[r2SCAN] Co3ZnN [Pm-3m], (210) surface: surface energy per unit area = 1.85 J/m2